First-principles data

| crystal | symmetry | method | constant-volume pressure rise per kelvin at room temperature from DFT-PBEsol [MPa/K] | abs(mean α_L) (PBEsol, 300 K) [10⁻⁶/K] |
|---|---|---|---|---|
| cubic TaTc | Pm3̄m | PBEsol | 4.09 | 4.9 |